Within r2SCAN, orthorhombic NiCaC2 [#38] is found to have a mean Bader charge on calcium atoms of 1.46 e, a mean Bader charge on nickel atoms of 0.20 e and a mean Bader charge on carbon atoms of -0.83 e. tetragonal V2TiB2 [#127] was studied in r2SCAN, where its mean Bader charge on titanium atoms equals 1.09 e, its mean Bader charge on vanadium atoms equals 0.84 e and its mean Bader charge on boron atoms equals -1.38 e. Within r2SCAN, orthorhombic CuCaGe [#62] is found to have a mean Bader charge on calcium atoms of 1.36 e, a mean Bader charge on copper atoms of -0.42 e and a mean Bader charge on germanium atoms of -0.94 e. Li2BaP2O7 [C2/c] was studied in r2SCAN, where its mean Bader charge on lithium atoms equals 0.91 e, its mean Bader charge on barium atoms equals 1.71 e, its mean Bader charge on phosphorus atoms equals 3.85 e and its mean Bader charge on oxygen atoms equals -1.60 e. monoclinic Lu2BaF8 [#12] was studied in r2SCAN, where its mean Bader charge on barium atoms equals 1.75 e, its mean Bader charge on lutetium atoms equals 2.38 e and its mean Bader charge on fluorine atoms equals -0.81 e. Within r2SCAN, monoclinic Rb4U3O16As2 [#11] is found to have a mean Bader charge on rubidium atoms of 0.89 e, a mean Bader charge on uranium atoms of 3.06 e, a mean Bader charge on arsenic atoms of 2.80 e and a mean Bader charge on oxygen atoms of -1.15 e. monoclinic Ta2TiIn2S6 [#12] was studied in r2SCAN, where its mean Bader charge on indium atoms equals 0.57 e, its mean Bader charge on titanium atoms equals 1.75 e, its mean Bader charge on tantalum atoms equals 1.82 e and its mean Bader charge on sulfur atoms equals -1.09 e. Within r2SCAN+rVV10, monoclinic C12N2Br2F8 [#14] is found to have a mean Bader charge on carbon atoms of 0.52 e, a mean Bader charge on nitrogen atoms of -0.48 e, a mean Bader charge on bromine atoms of 0.07 e and a mean Bader charge on fluorine atoms of -0.67 e. LaMgAg2In2 [P-3m1] was studied in r2SCAN, where its mean Bader charge on lanthanum atoms equals 1.46 e, its mean Bader charge on magnesium atoms equals 1.53 e, its mean Bader charge on silver atoms equals -0.99 e and its mean Bader charge on indium atoms equals -0.50 e. monoclinic Ti2CrF9 [#5] was studied in r2SCAN+U, where its mean Bader charge on chromium atoms equals 2.12 e, its mean Bader charge on titanium atoms equals 2.26 e and its mean Bader charge on fluorine atoms equals -0.74 e. Within r2SCAN, ZrRuPtIn [F-43m] is found to have a mean Bader charge on zirconium atoms of 1.73 e, a mean Bader charge on ruthenium atoms of -0.83 e, a mean Bader charge on platinum atoms of -1.43 e and a mean Bader charge on indium atoms of 0.53 e. Within r2SCAN+U, monoclinic WAc2LiO6 [#14] is found to have a mean Bader charge on lithium atoms of 0.91 e, a mean Bader charge on actinium atoms of 2.29 e, a mean Bader charge on tungsten atoms of 2.78 e and a mean Bader charge on oxygen atoms of -1.38 e.